Computed values

r²SCAN+rVV10//rev-vdW-DF2 predicts that the dissociation of adsorbed CH₂C into adsorbed CH₂ and adsorbed atomic carbon on the Si-terminated (111) surface of C54 TiSi₂ (remark: the same calculation in rev-vdW-DF2 missed its lab check) has an ETS − EIS, with the adsorbed reactant as initial state of 1.29 eV.

r²SCAN+rVV10//rev-vdW-DF2 gives the dissociation of adsorbed WO₂F into adsorbed WOF and O on W(110) (remark: the same calculation in rev-vdW-DF2 missed its lab check) an ETS − EIS, with the adsorbed reactant as initial state of 0.05 eV.

rev-vdW-DF2 gives the reaction Mo(NH)F6* → MoF6* + NH* on Mo/N-terminated β-Mo2N(001) (remark: this method missed its lab check) an ETS − EIS, with the adsorbed reactant as initial state of 0.36 eV.

r²SCAN+rVV10//rev-vdW-DF2 predicts that the reaction Al(N(CH3)2)2(Cp)* → Al(N(CH3)2)2* + (Cp)* on Al-terminated θ-CuAl2(001) (remark: the same calculation in rev-vdW-DF2 missed its lab check) has an ETS − EIS, with the adsorbed reactant as initial state of 0.83 eV and an energy of the activated complex relative to the reactant in the gas phase of -1.96 eV.

r²SCAN+rVV10//rev-vdW-DF2 gives the splitting of CHNH₂* into NH₂* and CH* on the TaSi₂(101̄2) surface with silicon as the outermost layer (remark: the same calculation in rev-vdW-DF2 missed its lab check; the surface itself rearranges) an ETS − EIS, with the adsorbed reactant as initial state of 0.93 eV.

RPBE//rev-vdW-DF2 predicts that the reaction SiHOC(CH3)(CHC(CH3)(O))* → SiOC(CH3)(CHC(CH3)(O))* + H* on Mo(110) has an ETS − EIS, with the adsorbed reactant as initial state of 0.38 eV.

RPBE//rev-vdW-DF2 predicts that Al(N(CH₃)₃)* dissociating to Al* + N(CH₃)₃* on RhAl(110) terminated by both Al and Rh has an ETS − EIS, with the adsorbed reactant as initial state of 1.06 eV.

RPBE//rev-vdW-DF2 gives the reaction H2* → 2 H* on Ru(0001) precovered with 1.9 dmbd per nm² (1.59 nm² cell, dmbd: 2,3-dimethylbutadiene) (remark: an adsorbed state may be short-lived) an ETS − EIS, with the adsorbed reactant as initial state of 0.01 eV.

RPBE//rev-vdW-DF2 gives the dissociation of adsorbed SiH(CH₃)₂ into adsorbed Si(CH₃)₂ and H on Ni(111) an ETS − EIS, with the adsorbed reactant as initial state of 0.02 eV.

r²SCAN+rVV10//rev-vdW-DF2 gives conversion of the ring species cyclo[C(CHCH)CHCHCHCH]* to cyclo[C(CCH)CHCHCHCH]* with release of H* onto Al/Co-terminated CoAl(110) (remark: the same calculation in rev-vdW-DF2 missed its lab check; the slab's lower magnetic state isn't used) an ETS − EIS, with the adsorbed reactant as initial state of 0.59 eV.

RPBE//rev-vdW-DF2 gives the surface reaction AlH(CH₂CHCH₂)_ads → AlH_ads + CH₂CHCH₂_ads at the Al/Ir-terminated (110) surface of IrAl an ETS − EIS, with the adsorbed reactant as initial state of 0.60 eV.

rev-vdW-DF2 predicts that the reaction Al(N(CH3)2)(CH3)* → Al(N(CH3)2)* + CH3* on Al-terminated γ-TiAl(110) (remark: this method missed its lab check; only an estimate, as no saddle converged) has an ETS − EIS, with the adsorbed reactant as initial state of 0.90 eV.

rev-vdW-DF2 predicts that H₂* → 2 H* on O-precovered Ir(111) (9.7 O/nm²) (1.03 nm² cell) (remark: this method missed its lab check on clean surfaces' barriers; the barrier may be too high, as the path starts above the reactants' lowest state; a stray imaginary mode, so a lower structure may lie near; the layer rearranges into a higher form than its reference, and a lower one may exist; the search may have missed a lower arrangement of the layer; DFT didn't follow the whole path) has an ETS − EIS, with the adsorbed reactant as initial state of 0.43 eV and an energy of the activated complex relative to the reactant in the gas phase of 0.36 eV.

RPBE//rev-vdW-DF2 gives the surface reaction Al(CH₃CH(CH₂)CH₃)F₂(ads) → Al(CH₃CH(CH₂)CH₃)F(ads) + F(ads) on aluminum-terminated Al₃Ta(110) an ETS − EIS, with the adsorbed reactant as initial state of 0.68 eV and an energy of the activated complex relative to the reactant in the gas phase of -0.62 eV.

optB88-vdW//rev-vdW-DF2 gives the dissociation of adsorbed CHC(CF)O into adsorbed CHC(C)O and F on Cu(111) (remark: the same calculation in rev-vdW-DF2 missed its lab check) an ETS − EIS, with the adsorbed reactant as initial state of 0.89 eV.

r²SCAN+rVV10//rev-vdW-DF2 gives the bond-breaking step that turns adsorbed CH₃C into adsorbed CH₂C plus hydrogen adatom on Ni/Si-terminated NiSi(111) (remark: the same calculation in rev-vdW-DF2 missed its lab check) an ETS − EIS, with the adsorbed reactant as initial state of 0.83 eV.

RPBE//rev-vdW-DF2 gives the splitting of adsorbed CH₂NCH into adsorbed CH₂NC and one hydrogen adatom on the nitrogen-terminated (101̄1) plane of epsilon-phase TaN (remark: the barrier may be too low, as DFT didn't follow the whole path) an ETS − EIS, with the adsorbed reactant as initial state of 1.15 eV.

rev-vdW-DF2 predicts that the dissociation of adsorbed CF₃C(O)O into adsorbed CF₃CO and O on Rh(211) (remark: this method missed its lab check) has an ETS − EIS, with the adsorbed reactant as initial state of 1.26 eV.

r²SCAN+rVV10//rev-vdW-DF2 gives CH₃O(ads) → HCHO(ads) + H(ads) on hexagonal MoSi₂(101̄1) (Si termination) (remark: the same calculation in rev-vdW-DF2 missed its lab check; the surface itself rearranges) an ETS − EIS, with the adsorbed reactant as initial state of 1.65 eV.

r²SCAN+rVV10//rev-vdW-DF2 predicts that the reaction SiFI2* → SiI2* + F* on Si-terminated Mo3Si(110) (remark: the same calculation in rev-vdW-DF2 missed its lab check) has an ETS − EIS, with the adsorbed reactant as initial state of 1.14 eV.

RPBE//rev-vdW-DF2 predicts that the reaction Ni(Me-amd)* → Ni* + Me-amd* on Al/Ni-terminated NiAl(110) precovered with 4.3 CN per nm² (0.94 nm² cell, Me-amd: N,N'-dimethylacetamidinate) (remark: the surface itself rearranges; the saddle has no imaginary mode on a rigid slab; the layer rearranges into a higher form than its reference, and a lower one may exist; the search may have missed a lower arrangement of the layer) has an ETS − EIS, with the adsorbed reactant as initial state of 0.18 eV.

optB88-vdW//rev-vdW-DF2 gives the splitting of SiH₃SiH₂SiH₂* into SiH₃SiH₂* and SiH₂* on the NiSi₂(111) surface with silicon as the outermost layer (remark: the same calculation in rev-vdW-DF2 missed its lab check) an ETS − EIS, with the adsorbed reactant as initial state of 0.81 eV.

r²SCAN+rVV10//rev-vdW-DF2 predicts that the reaction SiClI3* → SiI3* + Cl* on Si-terminated ZrSi2(021) (axes c < a < b) (remark: the same calculation in rev-vdW-DF2 missed its lab check; the path may rise further; only an estimate, as no saddle converged; the top lies below the separated reactants or products) has an ETS − EIS, with the adsorbed reactant as initial state of -0.11 eV and an energy of the activated complex relative to the reactant in the gas phase of -0.78 eV.

r²SCAN+rVV10//rev-vdW-DF2 predicts that the dissociation of adsorbed CCO into adsorbed C2 and O on Co(0001) (remark: the same calculation in rev-vdW-DF2 missed its lab check) has an ETS − EIS, with the adsorbed reactant as initial state of 1.99 eV.